Computed values

[r2SCAN+rVV10] amorphous phase of Zr2Al2O7, reaction Al-O + HCl → Al-Cl + H-O of one molecule with one Al-O bond, at one 1.81 Å bond picked as typical, with the attacked Al bonded to 5 O, and the leaving O to 1 Al and 2 Zr at angles of 101° and 125° to the bond, in the product (remark: a learned potential made the glass; other bonds change too; the molecule falls apart with no barrier; the attacked bond doesn't fully break): q_Bader(attacked Al) = 2.51 e, net Bader charge on the departing O = -1.38 e, net atomic charge of the molecule's Cl from Bader analysis = -0.86 e, Bader charge on the transferred H atom = 0.62 e
[r2SCAN+rVV10] amorphous AlN, reaction Al-N + CH3OH → Al-OCH3 + H-N of one molecule with one Al-N bond, at one 1.89 Å bond picked as typical, with the attacked Al bonded to 4 N, and the leaving N to 4 Al at angles of 100°, 121° and 122° to the bond, in the product (remark: a learned potential made the glass; other bonds change too; the molecule falls apart with no barrier; the attacked bond doesn't fully break): q_Bader(attacked Al) = 2.44 e, net Bader charge on the departing N = -2.03 e, net atomic charge of the molecule's O from Bader analysis = -1.45 e, Bader charge on the transferred H atom = 0.39 e
[r2SCAN+rVV10] amorphous Al3O3N, reaction Al-O + HCl → Al-Cl + H-O of one molecule with one Al-O bond, at one 1.83 Å bond picked as typical, with the attacked Al bonded to 4 O and 1 N, and the leaving O to 3 Al at angles of 114° and 129° to the bond, in the product (remark: a learned potential made the glass; other bonds change too; the molecule falls apart with no barrier; the attacked bond doesn't fully break): q_Bader(attacked Al) = 2.48 e, net Bader charge on the departing O = -1.56 e, net atomic charge of the molecule's Cl from Bader analysis = -0.86 e, Bader charge on the transferred H atom = 0.64 e
[r2SCAN+rVV10] amorphous LaAlO3, reaction Al-O + HCl → Al-Cl + H-O of one molecule with one Al-O bond, at one 1.79 Å bond picked as typical, with the attacked Al bonded to 4 O, and the leaving O to 2 Al and 1 La at angles of 93° and 126° to the bond, before the molecule comes (remark: a learned potential made the glass): q_Bader(attacked Al) = 2.47 e, net Bader charge on the departing O = -1.63 e